Computed values

[DD-RSH-CAM] monoclinic O4SbSc [No. 15], neutral scandium monovacancy, periodic cell with 24 atoms (remark: doubtful): computed largest eigenvalue gap in the neighborhood of the Fermi level = 1.401 eV
[hybrid DFT (HSE06)] Zn3Ga2Ge3N8 [Cmm2], In substituting for Ga (site 1 of 2), 1 in 4 (remark: doubtful: it includes the strain energy of another functional's geometry): substitution energy = 1.76 eV
[hybrid DFT (HSE06)] CdTe [Pnma]: computed minimum direct band gap = 1.701 eV [experiment: CdTe (zinc blende, F-43m): band gap 1.47 eV (298 K)]
[DFT (PBEsol)] monoclinic AsGa4P2Sb [No. 8]: atomic volume = 22.7 Å^3/atom
[AM05] ScPt7 [Fm-3m], neutral Pt vacancy (next to 12 Pt), 32-atom cell, Sc-rich (remark: doubtful: it includes the strain energy of another functional's geometry): E_form = 1.62 eV
[DFT (PBEsol)] Hf4Ta4Mn7Ru [P-43m]: atomic volume = 14.6 Å^3/atom
[PET-OMat-S (machine-learned potential)] tetragonal PtRuScSn(100) [No. 119], d_slab = 8.6 Å: surface formation energy = 1.41 J m-2
[r²SCAN+rVV10] monoclinic H2LiNaS2 [No. 5], sulfur-site arsenic, 1 of 8 replaced: substitution energy = 2.88 eV